| compound | symmetry | system | functional | remark | result |
|---|---|---|---|---|---|
| IrPt$_3$ | No. 221 | constrained to the IrRh$_3$ lattice | DFT-HSE06 | doubtful | mean Fermi velocity 4.663 10⁵ m/s |
| Ta$_3$RhPt$_2$ | No. 123 | - | PBEsol+SOC | - | calculated band gap 0.00 eV |
| ordered FrMg$_{0.5}$Zn$_{0.5}$I$_3$ | No. 164 | - | DFT-HSE06 | - | calculated band gap 3.15 eV |
| Ba$_2$MgAu | No. 156 | - | DFT-HSE06 | doubtful | mean Fermi velocity 2.940 10⁵ m/s |
| Cu$_2$HgGeSe$_2$Te$_2$ | No. 42 | (010)-plane biaxial strain: +0.8% | PET-OMAD-S (machine-learned potential) | - | volume 25.6 Å³/atom |
| TaNO | No. 109 | (001)-plane biaxial strain: -0.75% | DFT-r2SCAN | - | strain normal to the (001) plane 1.074 % |
| Be2TeO | Cmmm | - | DFT-r2SCAN | - | hole mass (harmonic mean over directions) 0.318 m_e; median energy of the optical transitions 6.264 eV |
| Al5P2AsSb2 | R3m | -2% biaxial strain in the (0001) plane | PET-OMat-S (machine-learned potential) | - | volume 24.2 Å³/atom |
| Ba$_2$Cd$_2$Au$_4$ZnCu | No. 21 | - | DFT (LDA) | doubtful | density of states within about 0.2 eV of the Fermi level 0.382 states/eV per atom |
| GaB$_3$N$_3$P | No. 160 | - | DFT (LDA) | - | formation energy -0.72 eV/atom |
| anatase TiO2 | I41/amd | -1.6% biaxial strain in the (001) plane | Buckingham (force field) | - | energy relative to the unstrained cell 7.988 meV/atom; mean in-plane stress, positive in tension -7.151 GPa |
| TiFeB$_2$ | No. 38 | - | SCAN | doubtful: it includes the strain energy of another functional's geometry | formation energy -0.63 eV/atom |
| LaZrCu$_2$Ga$_2$ | No. 187 | - | BEEF-vdW | - | volume 19.8 Å³/atom |
| LiHfIrGe | F-43m | - | DFT (LDA) | - | bulk modulus 178 GPa |
| InAl$_2$P$_2$Sb | No. 8 | - | DFT-HSE06 | - | calculated smallest direct gap 1.727 eV |
| Y2AgSn | Fm-3m | - | HSEsol | - | density of states within about 0.2 eV of the Fermi level 0.597 states/eV per atom; mean Fermi velocity 3.708 10⁵ m/s |